Computed values

Compound; Space group; Case; Theory; Remark; Result
amorphous SiOCN with 11% H (modelled as Si40O40N18C10H14); -; one CO2 molecule; r²SCAN+rVV10; "not checked against measurements; the glass is a bond-switching model; for the intact gas, which may also react with the glass"; "median permeation barrier over 5 cells (highest point on the lowest-barrier path through the glass, relative to the free gas) 0.58 eV; zero-point-corrected permeation barrier (maximum along the most favorable pathway through the glass, referenced to the isolated gas-phase species, median of 5 simulation cells) 0.62 eV; median diffusion barrier over 5 cells (highest point on the lowest-barrier path through the glass, relative to the lowest-energy site) 1.12 eV; ZPE-corrected diffusion barrier (highest point on the lowest-barrier path through the glass, relative to the most stable site, median of 5 cells) 1.14 eV"
beta-Si3N4; P63/m; Sb on Si's site, net spin 1 μB at charge 0 and 0 μB at charge -1, in a metastable form at charge -1; DD-r²SCAN; one charge is never the lowest (negative U); "mass-weighted displacement ΔQ between charge states 0 and -1 2.53 amu^½ Å; maximum atomic displacement between charge states 0 and -1 0.29 angstrom"
CsCl-type RuAl(110) under a thin melt-quenched Ru layer; -; layer of 32 atoms per nm², mean of 2 samples, 101 Å² surface cell; PBEsol + Boltzmann transport; "the same calculation in r2SCAN missed its lab check on pure metals; a learned potential made the layer; so thin a layer can crystallize, which makes the result depend on the cell"; "surface diffuseness 1 − p (0 = fully specular) 0.593; dρ/d(1/t) per surface in the thick-film limit, averaged over transport directions 6.45 μΩ cm nm; resistivity size-effect coefficient per surface, Δρ × t, thick-film limit, transport along [001] 2.86 μΩ cm nm; resistivity size-effect coefficient per surface, Δρ × t, thick-film limit, transport along [11̄0] 10.05 μΩ cm nm"
monoclinic (P21/c) Hf0.5Zr0.5O2 with Y on 12.5% of the cation sites and compensating vacancies on 3.12% of the O sites; -; clamped to the polar phase's (111) plane at +2% biaxial strain, in its own lowest orientation, one quasi-random Hf14Zr14Y4O62 cell; LDA; not checked against measurements; "mean static k value at fixed strain 19.1; out-of-plane static dielectric constant (constant strain, long axis ~55° and twofold axis ~55° from the film normal, normal inside the obtuse angle) 19.3; mean high-frequency relative permittivity 5.12; lowest principal static κ at fixed strain 16.9; middle eigenvalue of the static dielectric tensor at fixed strain 19.6; highest principal static k value at fixed strain 20.7"
the reaction Pt(MeCp)(CH3)3* + H* → Pt(MeCp)(CH3)2* + CH4* on Si-terminated PtSi(011) (axes b < a < c); -; -; r²SCAN+rVV10//rev-vdW-DF2; this method puts whole depositions too far uphill; surface reaction energy ΔE, each adsorbate in its own cell -1.85 eV
hydroxylated α-cristobalite SiO₂(101) with 4.9 single silanols per nm²; -; "reaction O-WCl4* + SiH4 → O-WHCl3* + SiH3Cl (ligand swap with a co-reactant; following O-H* + WCl5 → O-WCl4* + HCl; the grafted W is bonded to one O and one OH of the surface), slab model with a 1.63 nm² lateral cell"; RPBE//r²SCAN+rVV10; not checked against measurements; "energy of adsorption before reaction, with negative values for bound states 0.12 eV; E_rxn (separated products vs. separated reactants) -0.32 eV; reaction energy ΔE, separated reactants → separated products, at the most favorable site found 0.02 eV; E(adsorbed products) − E(separated reactants), before desorption 0.11 eV; desorption energy of the gas-phase product -0.42 eV"
clean TiN(100) surface; -; ordered monolayer of the phosphonic acid C11H25O3P (R-PO(OH)2 → RPO3H* + ½ H2, R = undecyl), 3.2 molecules per square nanometre, with 2 in the computational cell; r²SCAN+rVV10 on rev-vdW-DF2 geometries; "this kind of calculation missed its lab check; such changes were mostly too negative"; change in work function after coating (Δφ) 0.45 eV
bare W(110) slab; -; "reaction Mo(NMe2)4 → C8H23MoN4* + H* (by C-H scission; Mo(NMe2)4 = tetrakis(dimethylamido)molybdenum), 10 Pa gas pressure, 1.13 nm² cell"; transition-state theory on r²SCAN+rVV10; "this method missed its lab check on sticking probabilities; a lower, reacted state exists; other bonds change too; the adsorbed molecule has a nearly broken bond; with estimated vibrations"; "log10(net TOF / s⁻¹) at 150 °C, without competing reactions 4.2; log10(net TOF / s⁻¹) at 250 °C, without competing reactions 4.1; log10(net TOF / s⁻¹) at 350 °C, without competing reactions 4.1; log10(net TOF / s⁻¹) at 450 °C, without competing reactions 4.1"